First-principles data

ordered Hf₀.₅Zr₀.₅O₂ [Pc, monoclinic], Al_Hf–Al_Zr center, polar orthorhombic phase, Hf and Zr in alternate (001) planes, charge -2, atom: Al with 6 O at 1.90 to 2.11 Å, part of the defect by r²SCAN ΔSCF (remark: such values missed their lab check, which had only other elements) => Al 2p binding energy minus that of aluminum substituting for hafnium in charge state -1 -0.21 eV, Al 2p initial-state CLS vs. Al_Hf (q = -1) -0.23 eV, final-state contribution to the Al 2p core-level shift relative to Al on the Hf site in charge state -1 0.02 eV
bixbyite indium(III) oxide, Cu_In center, charge +1, spin 3/2, on the In site with 6 O at a mean 2.18 Å, about C1 symmetry, nucleus: In with 6 O at 2.11 to 2.26 Å, 3.97 Å from the atom with the most spin by HSE06 hybrid DFT (remark: the ground state is unsure; the isotropic part lacks core polarization) => principal ¹¹⁵In hyperfine coupling constant of smallest magnitude -50.6 MHz, indium-115 hyperfine tensor eigenvalue with the second-largest absolute value -52.0 MHz, principal ¹¹⁵In hyperfine coupling constant of largest magnitude -54.7 MHz
gas-phase reaction AlMe2(NiPr2) → AlMe2(NHiPr) + propene by r²SCAN-D4//PBE0-D3(BJ) (remark: not checked against measurements) => ΔH_298K for the reaction 57.4 kJ/mol
a Si dangling bond (backed by three Si) near the interface of HfSiO4 on Si(001), 0.7 Å into the Si from interface 1, the upper (001) face of Si against HfSiO4 by HSE06 hybrid DFT (remark: one site in one model; this method failed its lab check) => vertical transition level relative to the Si valence band maximum, q = 0 → -1 1.23 eV, reorganization energy in the final charge state, q = 0 → -1 0.30 eV, vertical transition level relative to the Si valence band maximum, q = -1 → 0 0.50 eV, reorganization energy in the final charge state, q = -1 → 0 0.43 eV, mass-weighted structural difference between the equilibrium geometries in charge states 0 and -1 3.1 amu^½ Å
cleavage of chain-like *C6 into 2 *CCC on the (211) facet of Rh, chain-C6: a chain of bare carbon atoms by rev-vdW-DF2 => C–C distance at the transition state (breaking bond) 2.23 angstrom, magnitude of the imaginary vibrational wavenumber at the saddle point, slab kept rigid 425 cm⁻¹, net Bader charge of the adsorbate at the transition state -1.48 e, ΔZPE‡ (forward) -0.06 eV
aqueous-phase scission of the gallium–oxygen bond in Ga(OH)₂(H₂O)-OGa(OH)₂(H₂O) (a molecular model for Ga₂O₃) by the HF₂⁻ ion, 3 further explicit waters, etchant at 1 mol/L, a path on which the metal first binds the new group by B3LYP-D4/C-PCM (remark: this method missed its lab check; rough, as its top isn't a saddle; the metal has fewer neighbors than in many solids, so may react far more easily than its film; the metal may hold too few waters; ωB97M-V's barriers on metals are below measured ones; forms with a further bridge, which can be much lower, were left out) => increase in Gibbs energy at 25 °C across the pair of points setting the barrier in ωB97M-V 12.9 kJ/mol
dehydrated amorphous SiO₂ surface exposing strained silicon atoms and bearing 1.4 free OH groups per square nanometer, F atom (in C4F6; bonded to C; F-C 1.31 Å; one of 2 alike) of reacted hexafluorobutadiene (inserted into a surface Si-O bond), coverage 0.69 per nm² by HSE06 ΔSCF on r²SCAN+rVV10 geometries (remark: its lab check passed, but had no case like this; one small patch, and a learned potential made the glass; the surface is metastable, as it has a lower form; other products may be lower) => F 1s binding energy (referenced to the vacuum level of the adsorbate-free surface, calibrated to one measured line) 694.21 eV
polar orthorhombic (Pca21) HfO₂ with Cr on 6.25% of the cation sites and compensating vacancies on 1.56% of the O sites, stress-free, one quasi-random Hf30Cr2O63 cell by HSE06 hybrid DFT (remark: not checked against measurements) => average ion-clamped dielectric constant ε_∞ 4.43
wurtzite ZnO with Ca on 25% of the cation sites, stress-free, one quasi-random Zn36Ca12O48 cell, lowest unconstrained path found for polarization reversal in 48 formula units by DFT (PBEsol) (remark: not checked against measurements) => switching barrier E_b 41.7 meV per formula unit
gaseous SiF2(NHtBu)⁺, singlet, cation of: (tert-butylamido)difluorosilicon by ωB97X-D3(BJ) => Si–F distance (center to ligand) 1.543 angstrom, d(Si–N) 1.614 angstrom, angle between two Si–F bonds 113 °, θ_min(F–Si–N) 120 °, ∠(F–Si–N)_max 127 °
NO(ads) on Ru(0001), 1.02 nm² cell by optB88-vdW//rev-vdW-DF2 (remark: lies above a mixture of thinner and denser layers in rev-vdW-DF2) => integral adsorption energy per adsorbate at 5.9 nm⁻² (negative if bound) -2.61 eV
isolated system of two neutral lithium atoms, lowest electronic state found, relative to the separate atoms by scalar-relativistic PBE0 (remark: not checked against measurements) => interaction energy at a separation of 0.25 Å 202.9 eV, interaction energy at a separation of 0.3 Å 147.4 eV, interaction energy at a separation of 0.35 Å 109.5 eV, interaction energy at a separation of 0.4 Å 82.46 eV, interaction energy at a separation of 0.45 Å 62.70 eV, interaction energy at a separation of 0.5 Å 48.12 eV
borophosphosilicate glass with three B and two P to 14 Si (modelled as Si28B6P4O75), one Ne atom, at one cell's lowest site, centred 3.05 Å from the nearest atom of the undisturbed glass, closest contact Ne to O 3.05 Å by PBE0-D3(BJ) on r²SCAN+rVV10 geometries (remark: not checked against measurements; the glass is a bond-switching model) => insertion energy (from the gas phase, negative when bound) -0.10 eV
δ-phase ZnCl₂(100), reaction Zn(NMe2)* + Cl* → Zn vacancy + ZnCl(NMe2)(g) at a top Zn atom (originally bonded to 4 Cl), 1.82 nm² cell by rev-vdW-DF2//r²SCAN+rVV10 (remark: not checked against measurements) => energy to desorb the etch product 2.82 eV
gas-phase complex formed between WOCl₄ and NH₃ prior to the addition step that gives W(NH₂)(OH)Cl₄, singlet by ωB97X-D3(BJ) => H–N separation for the bond that undergoes scission in the reaction 1.02 angstrom, bond order (Mayer) of the H–N bond broken on going from reactants to products 0.95, r(W–N) for the bond made in the reaction 2.27 angstrom, Mayer bond order (MBO) of the W–N bond created during the reaction 0.50, r(H–O) for the bond made in the reaction 2.63 angstrom, Mayer bond order (MBO) of the H–O bond created during the reaction 0.00
vacancy on an outer site of S in free-standing monolayer TiS3 by rev-vdW-DF2 (remark: not checked against measurements) => formation enthalpy of the neutral defect relative to α-S 0.30 eV, energy of formation when neutral, titanium-rich environment -1.09 eV, energy of formation when neutral, sulfur-rich environment 0.30 eV